Calculated properties

With r²SCAN, we obtain for Ba<sub>2</sub>Cu<sub>3</sub>Ag intermetallic (#187) a density of 5.39 g cm⁻³, an E<sub>coh</sub> per atom of 3.10 eV per atom and an electronic density of states at the Fermi level N(E<sub>F</sub>) of 0.466 per eV per atom. With r²SCAN+rVV10, we obtain for AgBrCl (#12) a net spin moment of 0.00 Bohr magnetons per atom.